Calculated properties

[r2SCAN] amorphous Ga-Zn-O with Ga:Zn = 1:5, Zn atom (neighbours O at 1.89 and 1.97 Å; H at 1.58 Å; nearest metal Zn at 3.16 Å; 1.58 Å from the defect) at an O vacancy with one H 2.4 Å away (charge 0; as H on metal; the missing O was bonded to 1 Ga and 3 Zn; the metals nearest to the vacant site are Ga at 1.7 Å, Zn at 2.1 Å, Zn at 2.1 Å, Zn at 2.5 Å and Ga at 3.2 Å) (remark: not checked against measurements; a learned potential made the glass; the isotropic part lacks core polarization; this form is never the stable one in HSE06): isotropic ⁶⁷Zn hyperfine coupling = -11.2 MHz, principal ⁶⁷Zn hyperfine value (smallest in size) = -4.8 MHz, principal ⁶⁷Zn hyperfine value (middle in size) = -13.7 MHz, principal ⁶⁷Zn hyperfine value (largest in size) = -15.1 MHz
[LAK on r2SCAN geometries] amorphous Ga-Zn-O with Ga:Zn = 1:2, Zn atom (neighbours O at 1.94, 2.02 and 2.04 Å; nearest metal Zn at 2.61 Å; 2.03 Å from the defect) with the most spin in its sphere at an O vacancy holding one H (charge 0; as H on metal; the missing O was bonded to 1 Ga and 3 Zn; nearest metals Ga at 2.0 Å, Zn at 2.0 Å, Zn at 2.3 Å, Zn at 2.4 Å and Ga at 3.6 Å) (remark: not checked against measurements; a learned potential made the glass; the isotropic part lacks core polarization; this form is never the stable one in HSE06): isotropic ⁶⁷Zn hyperfine coupling = 379 MHz, principal ⁶⁷Zn hyperfine value (smallest in size) = 365 MHz, principal ⁶⁷Zn hyperfine value (middle in size) = 365 MHz, principal ⁶⁷Zn hyperfine value (largest in size) = 405 MHz
[r2SCAN] a-InGaZnO4 (low density, 4.75 g/cc), Zn atom (neighbours O at 1.94, 1.97 and 2.10 Å; nearest metal Ga at 2.76 Å; 4.22 Å from the defect) at an O vacancy holding one H (charge 0; as H on metal; the missing O was bonded to 3 In; nearest metals In at 2.2 Å, In at 2.3 Å, In at 2.4 Å, Zn at 3.2 Å and In at 3.7 Å) (remark: not checked against measurements; a learned potential made the glass; it may ionize in a larger cell; the isotropic part lacks core polarization; this form is never the stable one in HSE06): isotropic ⁶⁷Zn hyperfine coupling = 481 MHz, principal ⁶⁷Zn hyperfine value (smallest in size) = 469 MHz, principal ⁶⁷Zn hyperfine value (middle in size) = 471 MHz, principal ⁶⁷Zn hyperfine value (largest in size) = 501 MHz
[LAK on r2SCAN geometries] amorphous Ga-Zn-O with Ga:Zn = 5:1, Zn atom (neighbours O at 1.93, 1.99, 2.00, 2.18 and 2.33 Å; nearest metal Ga at 2.97 Å; 5.13 Å from the defect) at an O vacancy (charge +1; the missing O was bonded to 3 Ga; nearest metals Ga at 1.9 Å, Ga at 2.1 Å, Ga at 2.9 Å, Ga at 3.0 Å and Zn at 3.5 Å) (remark: not checked against measurements; a learned potential made the glass; the isotropic part lacks core polarization; this form is never the stable one in HSE06): isotropic ⁶⁷Zn hyperfine coupling = 12.2 MHz, principal ⁶⁷Zn hyperfine value (smallest in size) = 11.5 MHz, principal ⁶⁷Zn hyperfine value (middle in size) = 11.6 MHz, principal ⁶⁷Zn hyperfine value (largest in size) = 13.6 MHz